Simulation summary

compound & space group & system & functional & remark & result \\
\hline
InS & Pnnm, orthorhombic & - & r2SCAN+D4 & - & hole eff. mass (directional harmonic avg.) 0.457 m0; median photon energy hν for optical transitions 4.582 eV \\
AlInSe2 & P4/mmm & 1 + 1 superlattice & MACE-MPA-0 (machine-learned potential) & - & enthalpy of formation -0.4 eV atom⁻¹ \\
AgRuRh$_{2}$Co$_{2}$ & Pm, monoclinic & periodic 2/2 multilayer & r²SCAN & - & net magnetic moment μ 0.9 μB/atom \\
Ti$_{4}$GaCuZn$_{6}$ & P2/m, monoclinic & periodic 1/1 multilayer & HSE06 & - & calculated band gap 0.0 eV \\
BaSrMgZnSi$_{2}$ & Pm, monoclinic & periodic 2/2 multilayer & LDA & doubtful: it includes the strain energy of another functional's geometry & enthalpy of formation -0.4 eV atom⁻¹ \\
BaMgCoGa$_{2}$ & P4/mmm, tetragonal & - & MACE-MPA-0 (machine-learned potential) & - & enthalpy of formation -0.3 eV atom⁻¹ \\
ordered MoAs$_{0.5}$P$_{0.5}$ & Pmm2, orthorhombic & periodic 3/3 multilayer & GGA-PBEsol & - & density of states N(E) averaged over approximately E$_{F}$ ± 0.4 eV 0.443 states/eV per atom \\
RuSiTe4 & P21/c & 1 + 1 superlattice & BEEF-vdW & - & density of states N(E) averaged over approximately E$_{F}$ ± 0.4 eV 0.419 states/eV per atom \\